Calculations on a Si atom (in C2H6ClSi; bonded to 2 C and Cl, and to O of the surface) of reacted SiMe2Cl2 (split into C2H6ClSi (on Hf and O) and Cl (on Hf)) on bare monoclinic HfO2(-111) (coverage 0.76 per nm²) with r2SCAN ΔSCF on r2SCAN+rVV10 geometries (remark: its lab check passed, but had no case like this; other products may be lower) yield a Si 2p3/2 core-level binding energy (CLBE, from the surface's pre-adsorption vacuum level, aligned to one measured peak) of 107.22 eV.
With PBEsol ΔSCF on r2SCAN+rVV10 geometries, we obtain for a Si atom (in C6H18Cl2GeSbSi2; bonded to 3 C and Sb; one of 2 alike) of the adsorbed product of the step O-GeCl3* + Sb(SiMe3)3 → O-GeCl2(Sb(SiMe3)2)* + SiMe3Cl (earlier: GeCl4 binds at O-H and loses Cl as HCl) on α-cristobalite SiO2(101) with 4.9 single silanols per nm² (coverage 0.61 per nm²) (remark: its lab check passed, but had no case like this; the product may have lower forms; less sure, as electrons probably drifted into a level that the hole pulls down) a Si 2p3/2 core-level binding energy (CLBE, from the surface's pre-adsorption vacuum level, aligned to one measured peak) of 105.72 eV and a ΔE$_{B}$(Si 2p3/2) relative to the substrate line of -2.68 eV.
Calculations on a Si atom (in Cl5Si2; bonded to 3 Cl and Si) of the adsorbed product of the step O-H* + Si2Cl6 → O-Si(SiCl3)Cl2* + HCl (SiCl3 = trichlorosilyl) on (100) surface of Si$_{0.5}$Ge$_{0.5}$ with each dimer capped by OH at silicon and H at germanium, the groups alternating sides along the row (coverage 0.82 per nm²) with r2SCAN ΔSCF on r2SCAN+rVV10 geometries (remark: its lab check passed, but had no case like this; one random arrangement of the alloy; the product may have lower forms) yield a Si 2p3/2 core-level binding energy (CLBE, from the surface's pre-adsorption vacuum level, aligned to one measured peak) of 107.75 eV, a ΔE$_{B}$(Si 2p3/2) relative to the substrate line of 4.12 eV, an initial-state part of BE(Si 2p3/2) − BE(substrate Si 2p3/2) of 2.49 eV and a final-state relaxation term in BE(Si 2p3/2) − BE(substrate Si 2p3/2) of 1.63 eV.
Calculations on a Si atom (in a molecule with no bond to the surface; bonded to 3 O and C) of intact adsorbed (3-aminopropyl)triethoxysilane on β-Si$_{3}$N$_{4}$ (0001) facet functionalized with NH$_{2}$ at 6.0/nm² and NH at 6.0/nm² (coverage 0.67 per nm²) with PBEsol ΔSCF on r2SCAN+rVV10 geometries (remark: its lab check passed, but had no case like this) yield a Si 2p3/2 core-level binding energy (CLBE, from the surface's pre-adsorption vacuum level, aligned to one measured peak) of 106.13 eV and a ΔE$_{B}$(Si 2p3/2) relative to the substrate line of 1.58 eV.
Calculations on a surface Si atom (bonded to F and Si, and to O and Ru of the adsorbate; 0.8 Å below the adsorbate-free surface's top heavy atom) beside reacted RuO4 (split into O2Ru (on Si) and 2 × O (on Si)) on Si(100)-(2×1), with one F on each dimer atom (coverage 0.85 per nm²) with HSE06 ΔSCF on r2SCAN+rVV10 geometries (remark: its lab check passed, but had no case like this; other products may be lower) yield a Si 2p3/2 core-level binding energy (CLBE, from the surface's pre-adsorption vacuum level, aligned to one measured peak) of 107.83 eV and a ΔE$_{B}$(Si 2p3/2) relative to the substrate line of 2.11 eV.
With RPBE ΔSCF on r2SCAN+rVV10 geometries, we obtain for a Si atom (in H8NSi3; bonded to 3 H and N, and to Cu of the surface) of reacted trisilylamine (split into H8NSi3 (on Cu) and H (on Cu)) on pristine Cu(100) (coverage 0.99 per nm²) (remark: its lab check passed, but had no case like this; other products may be lower) a Si 2p3/2 BE (vs. E$_{F}$, one-point calibration to experiment) of 101.04 eV.
With HSE06 ΔSCF on r2SCAN+rVV10 geometries, we obtain for a Si atom (in Cl3Si; bonded to 3 Cl, and to O of the surface) of reacted SiCl4 (split into Cl3Si (on Cu and O) and Cl (on Cu)) on pristine Cu$_{2}$O(111) (coverage 0.81 per nm²) (remark: its lab check passed, but had no case like this; another termination may be more stable; the surface is metastable, as it has a lower form; includes a rearrangement of the slab; other products may be lower; less sure, as electrons probably drifted into a level that the hole pulls down) a Si 2p3/2 core-level binding energy (CLBE, from the surface's pre-adsorption vacuum level, aligned to one measured peak) of 108.86 eV.
Calculations on a surface Si atom (bonded to 4 Ni and Si, and to O of the adsorbate; level with the adsorbate-free surface's top heavy atom) beside intact adsorbed Si(OEt)4 on clean NiSi(010) slab (Miller indices referred to the Pnma cell with b shortest) (coverage 0.44 per nm²) with r2SCAN ΔSCF on r2SCAN+rVV10 geometries (remark: its lab check passed, but had no case like this; the thin slab distorts; the surface is metastable, as it has a lower form) yield a Si 2p3/2 BE (vs. E$_{F}$, one-point calibration to experiment) of 100.10 eV, a ΔE$_{B}$(Si 2p3/2) relative to the substrate line of 0.53 eV, an initial-state part of BE(Si 2p3/2) − BE(substrate Si 2p3/2) of 0.47 eV and a final-state relaxation term in BE(Si 2p3/2) − BE(substrate Si 2p3/2) of 0.06 eV.
Calculations on a surface Si atom (bonded to 3 Co and 2 Si, and to Cl of the adsorbate; level with the adsorbate-free surface's top heavy atom) beside intact adsorbed MoOCl4 on pristine CoSi$_{2}$(111) terminated by a complete Si–Co–Si triple layer (coverage 0.91 per nm²) with PBEsol ΔSCF on r2SCAN+rVV10 geometries (remark: its lab check passed, but had no case like this; partly dissociated, with a bond stretched by over 18%; at best metastable, as a reacted form is lower) yield a Si 2p3/2 BE (vs. E$_{F}$, one-point calibration to experiment) of 99.69 eV and a ΔE$_{B}$(Si 2p3/2) relative to the substrate line of 0.11 eV.
With r2SCAN ΔSCF on r2SCAN+rVV10 geometries, we obtain for a Si atom (bonded to 2 H and 2 I, and to 4 W of the surface) of intact adsorbed SiH2I2 on pristine W(110) (coverage 0.88 per nm²) (remark: its lab check passed, but had no case like this; at best metastable, as a reacted form is lower) a Si 2p3/2 BE (vs. E$_{F}$, one-point calibration to experiment) of 100.32 eV.
Calculations on a surface Si atom (bonded to 3 C, and to Cl of the adsorbate; 0.1 Å below the adsorbate-free surface's top heavy atom; one of 2 alike) beside reacted SiH2Cl2 (split into ClH2Si (on C and Si) and Cl (on Si)) on bare (11-20) face of 4H-SiC (coverage 0.93 per nm²) with PBEsol ΔSCF on r2SCAN+rVV10 geometries (remark: its lab check passed, but had no case like this; other products may be lower) yield a Si 2p3/2 core-level binding energy (CLBE, from the surface's pre-adsorption vacuum level, aligned to one measured peak) of 105.87 eV and a ΔE$_{B}$(Si 2p3/2) relative to the substrate line of 0.30 eV.
Calculations on a Si atom (in Cl5Si2; bonded to 3 Cl and Si) of the adsorbed product of the step O-H* + Si2Cl6 → O-Si(SiCl3)Cl2* + HCl (SiCl3 = trichlorosilyl) on hydroxylated β-Ga$_{2}$O$_{3}$(010) at a terminal OH coverage of 5.8 nm⁻² and a bridging OH coverage of 5.8 nm⁻² (coverage 0.73 per nm²) with PBEsol ΔSCF on r2SCAN+rVV10 geometries (remark: its lab check passed, but had no case like this; the product may have lower forms) yield a Si 2p3/2 core-level binding energy (CLBE, from the surface's pre-adsorption vacuum level, aligned to one measured peak) of 107.47 eV.